Task: estimate the HSE06 hybrid DFT result for ordered CdIn3SnAs0.5P4.5 (#5).
Answer: computed band gap 1.19 eV